{"compound": "amorphous In-Ga-Zn oxide (In:Ga:Zn = 1:2:1)", "system": "Ga atom (bonded to 5 O; 3.52 Å from the defect) at an O vacancy holding one H (charge -1; as H on metal; the missing O was bonded to 1 In and 2 Zn; nearest metals Zn at 1.7 Å, Zn at 1.9 Å, In at 2.3 Å, Ga at 3.3 Å and Ga at 3.7 Å)", "method": "LAK on r2SCAN geometries", "remark": "such values missed their lab check; a learned potential made the glass; metals trap two of the electrons, and in HSE06 such forms are almost never as stable as charge +1", "C_Q(⁷¹Ga) [MHz]": 11.4}
{"compound": "amorphous In-Ga oxide (In:Ga = 1:2)", "system": "Ga atom (bonded to 4 O; 3.11 Å from the defect) at interstitial H (charge +1; as a hydroxyl; nearest metals Ga at 2.4 Å, In at 2.6 Å, In at 2.7 Å, In at 2.9 Å and Ga at 3.1 Å)", "method": "DFT-r2SCAN", "remark": "such values missed their lab check; a learned potential made the glass", "C_Q(⁷¹Ga) [MHz]": -24.1, "quadrupole asymmetry parameter η": 0.63}
{"compound": "amorphous In-Ga oxide (In:Ga = 1:5)", "system": "Ga atom (bonded to 5 O at 1.86 to 2.02 Å) (the highest in coupling of 3 such), defect-free, quenched sample 7", "method": "HSE06 on r2SCAN geometries", "remark": "such values missed their lab check; a learned potential made the glass", "C_Q(⁷¹Ga) [MHz]": 13.7}
{"compound": "gallium zinc oxide (amorphous, 5 Ga per 1 Zn)", "system": "Ga atom (bonded to 4 O; 3.98 Å from the defect) at interstitial H (charge -1; as a hydroxyl; nearest metals Ga at 2.3 Å, Ga at 2.4 Å, Ga at 2.4 Å, Zn at 2.7 Å and Ga at 3.1 Å)", "method": "LAK on r2SCAN geometries", "remark": "such values missed their lab check; a learned potential made the glass; metals trap two of the electrons; includes a lasting rearrangement of the glass; the sign means little, as η is near 1", "C_Q(⁷¹Ga) [MHz]": 16.1}
{"compound": "amorphous InGaZnO4 (cooled at 3 K/ps)", "system": "Ga atom (neighbours O at 1.84, 1.87 and 1.89 Å; H at 1.52 Å; nearest metal Zn at 2.97 Å; 1.52 Å from the defect) at an O vacancy with one H 3.7 Å away (charge -1; as H on metal; the missing O was bonded to 1 In, 1 Ga and 2 Zn; the metals nearest to the vacant site are Ga at 1.2 Å, Ga at 1.7 Å, Ga at 2.8 Å, Zn at 3.0 Å and In at 3.3 Å)", "method": "LAK on r2SCAN geometries", "remark": "such values missed their lab check; a learned potential made the glass; it may ionize in a larger cell; metals trap two of the electrons, and in HSE06 such forms are almost never as stable as charge +1", "C_Q(⁷¹Ga) [MHz]": -28.2, "quadrupole asymmetry parameter η": 0.85}
{"compound": "amorphous oxide with a metal composition of In:Ga:Zn = 1:4:1", "system": "Ga atom (bonded to 5 O at 1.85 to 2.17 Å), non-defective cell, melt-quench realization 6", "method": "DFT-r2SCAN", "remark": "such values missed their lab check; a learned potential made the glass", "C_Q(⁷¹Ga) [MHz]": -30.6, "quadrupole asymmetry parameter η": 0.40}
{"compound": "gallium zinc oxide (amorphous, 2 Ga per 1 Zn)", "system": "Ga atom (neighbours O at 1.79, 1.84, 1.86 and 1.92 Å; nearest metal Ga at 2.86 Å; 3.55 Å from the defect) at an O vacancy (charge +2; the missing O was bonded to 3 Ga; nearest metals Ga at 2.0 Å, Ga at 2.5 Å, Ga at 3.1 Å, Ga at 3.5 Å and Ga at 3.5 Å)", "method": "DFT-r2SCAN", "remark": "such values missed their lab check; a learned potential made the glass; the sign means little, as η is near 1", "C_Q(⁷¹Ga) [MHz]": -21.0, "quadrupole asymmetry parameter η": 0.95}
{"compound": "amorphous oxide with a metal composition of In:Ga:Zn = 3:1:1", "system": "Ga atom (bonded to 4 O; 3.51 Å from the defect) at an O vacancy (charge +2; the missing O was bonded to 2 In and 1 Ga; nearest metals Ga at 1.8 Å, In at 2.0 Å, In at 2.5 Å, In at 3.4 Å and Zn at 3.5 Å)", "method": "HSE06 on r2SCAN geometries", "remark": "such values missed their lab check; a learned potential made the glass; includes a lasting rearrangement of the glass", "C_Q(⁷¹Ga) [MHz]": -17.1}
{"compound": "amorphous Ga-Zn oxide (Ga:Zn = 1:1)", "system": "Ga atom (bonded to 4 O; 2.06 Å from the defect) at an O vacancy (charge +2; the missing O was bonded to 2 Ga and 1 Zn; nearest metals Zn at 1.5 Å, Ga at 2.1 Å, Ga at 2.9 Å, Zn at 3.1 Å and Ga at 3.3 Å)", "method": "HSE06 on r2SCAN geometries", "remark": "such values missed their lab check; a learned potential made the glass; includes a lasting rearrangement of the glass", "C_Q(⁷¹Ga) [MHz]": 15.7}
{"compound": "amorphous In-Ga-Zn oxide (In:Ga:Zn = 3:2:1)", "system": "Ga atom (bonded to 5 O; 3.20 Å from the defect) at interstitial H (charge -1; as H on metal; nearest metals In at 1.9 Å, In at 2.2 Å, In at 2.7 Å, In at 2.8 Å and Ga at 2.9 Å)", "method": "HSE06 on r2SCAN geometries", "remark": "such values missed their lab check; a learned potential made the glass; usually not the lowest form at this charge", "C_Q(⁷¹Ga) [MHz]": 15.8}
{"compound": "amorphous Ga₂O₃", "system": "Ga atom (bonded to 4 O; 1.75 Å from the defect) at an O vacancy (charge +2; the missing O was bonded to 3 Ga; nearest metals Ga at 1.8 Å, Ga at 2.1 Å, Ga at 2.4 Å, Ga at 2.8 Å and Ga at 3.3 Å)", "method": "LAK on r2SCAN geometries", "remark": "such values missed their lab check; a learned potential made the glass; the structure isn't a minimum in HSE06; includes a lasting rearrangement of the glass", "C_Q(⁷¹Ga) [MHz]": 20.3}
{"compound": "amorphous In-Ga-Zn oxide (In:Ga:Zn = 2:3:1)", "system": "Ga atom (bonded to 5 O at 1.86 to 2.02 Å), defect-free, quenched sample 6", "method": "HSE06 on r2SCAN geometries", "remark": "such values missed their lab check; a learned potential made the glass", "C_Q(⁷¹Ga) [MHz]": -12.0}
{"compound": "gallium zinc oxide (amorphous, 1 Ga per 5 Zn)", "system": "Ga atom (bonded to 4 O; 2.88 Å from the defect) at an O vacancy holding two H (charge +2; as one H on metal and a hydroxyl; the missing O was bonded to 2 Ga and 1 Zn; nearest metals Ga at 1.7 Å, Zn at 2.0 Å, Ga at 2.9 Å, Zn at 3.0 Å and Ga at 3.3 Å)", "method": "HSE06 on r2SCAN geometries", "remark": "such values missed their lab check; a learned potential made the glass", "C_Q(⁷¹Ga) [MHz]": -16.9}
{"compound": "amorphous oxide with a metal composition of In:Ga:Zn = 1:3:2", "system": "Ga atom (bonded to 4 O; 3.96 Å from the defect) at interstitial H (charge +1; as a hydroxyl; nearest metals Zn at 2.2 Å, Zn at 2.4 Å, In at 2.6 Å, Zn at 2.6 Å and Ga at 2.9 Å)", "method": "DFT-r2SCAN", "remark": "such values missed their lab check; a learned potential made the glass", "C_Q(⁷¹Ga) [MHz]": -15.5, "quadrupole asymmetry parameter η": 0.34}
{"compound": "amorphous oxide with a metal composition of In:Ga:Zn = 2:1:3", "system": "Ga atom (bonded to 4 O; 2.90 Å from the defect) at an O vacancy holding two H (charge 0; as two H on metals; the missing O was bonded to 2 In and 2 Zn; nearest metals In at 2.2 Å, In at 2.2 Å, Zn at 2.4 Å, Zn at 3.1 Å and Zn at 3.1 Å)", "method": "HSE06 on r2SCAN geometries", "remark": "such values missed their lab check; a learned potential made the glass", "C_Q(⁷¹Ga) [MHz]": 19.9}
{"compound": "amorphous oxide with a metal composition of In:Ga:Zn = 5:1:6", "system": "Ga atom (bonded to 5 O; to 4 O without the defect; 3.44 Å from the defect) at an O vacancy holding one H (charge +1; as H on metal; the missing O was bonded to 4 Zn; nearest metals Zn at 1.9 Å, Zn at 1.9 Å, Zn at 1.9 Å, Zn at 2.2 Å and Ga at 3.4 Å)", "method": "HSE06 on r2SCAN geometries", "remark": "such values missed their lab check; a learned potential made the glass", "C_Q(⁷¹Ga) [MHz]": -13.8}
{"compound": "indium gallium oxide (amorphous, 1 In per 1 Ga)", "system": "Ga atom (bonded to 4 O; 3.90 Å from the defect) at an O vacancy holding one H (charge +1; as H on metal; the missing O was bonded to 1 In and 2 Ga; nearest metals Ga at 1.6 Å, In at 2.1 Å, Ga at 2.1 Å, In at 3.5 Å and Ga at 3.7 Å)", "method": "DFT-r2SCAN", "remark": "such values missed their lab check; a learned potential made the glass", "C_Q(⁷¹Ga) [MHz]": -12.4, "quadrupole asymmetry parameter η": 0.43}
{"compound": "indium gallium oxide (amorphous, 2 In per 1 Ga)", "system": "Ga atom (bonded to 5 O at 1.87 to 2.03 Å), non-defective cell, melt-quench realization 5", "method": "HSE06 on r2SCAN geometries", "remark": "such values missed their lab check; a learned potential made the glass", "C_Q(⁷¹Ga) [MHz]": -20.9}